Simulation summary

crystal  symmetry  functional  remark  top optical phonon [cm⁻¹]
monoclinic Ni₃Ge₄  C2/m  PET-OMat-S (machine-learned potential)  without LO-TO splitting  292
InAl4P3Sb2  R3m  PBEsol  without LO-TO splitting  443
HgSnS  P21/m  PBEsol  without LO-TO splitting  238
monoclinic AgLaBaS₃  P2₁/m  PBEsol  without LO-TO splitting  285
Co2Ni  I4/mmm  PET-OMat-S (machine-learned potential)  without LO-TO splitting  261
cubic Rh₆Ca₂B  Fm-3m  PBEsol  without LO-TO splitting  539
Cs2Rb2OAt2  I4/mmm  PBEsol  without LO-TO splitting  244
Mn2CoAl2B2  Cmmm  PET-OMat-S (machine-learned potential)  without LO-TO splitting  883
tetragonal BiSnCu₂Au₂  I4mm  PBEsol  without LO-TO splitting  192
AlPSiS  P3m1  rVV10  without LO-TO splitting  509
orthorhombic Zn₃AuCa  Cmcm  SevenNet-0 (machine-learned potential)  without LO-TO splitting  192
cubic AlTlFr₂F₆  Fm-3m  PET-MAD-S 1.6 (machine-learned potential)  without LO-TO splitting  510
tetragonal CuAgYLa  P4mm  PBEsol  without LO-TO splitting  144
tetragonal AlZnZr₂  I4/mmm  PBEsol  without LO-TO splitting  313
MgYNiCu  F-43m  PBEsol  without LO-TO splitting  250
rhombohedral NbTa₂P₃  R32  PET-OMAD-S (machine-learned potential)  without LO-TO splitting  376
tetragonal Ni₃Pt₂Co₂  I4/mmm  EAM (force field)  without LO-TO splitting  296
hexagonal InTi₄SbN₂  P-6m2  PBEsol  without LO-TO splitting  590
tetragonal VZr₄CN₄  I4mm  SevenNet-l3i5 (machine-learned potential)  without LO-TO splitting  652
rhombohedral AlCoF₆  R-3  PBEsol  without LO-TO splitting  641
orthorhombic Hg₂MgS₃  Cmc2₁  SevenNet-0 (machine-learned potential)  without LO-TO splitting  312
monoclinic Cr₂Zr₂HfN₅  C2/m  PET-OMat-S (machine-learned potential)  without LO-TO splitting  599
Ag2TeS  Cmc21  PBEsol  without LO-TO splitting  269
monoclinic Ag₃PtMg₂O₆  C2/m  PBEsol  without LO-TO splitting  632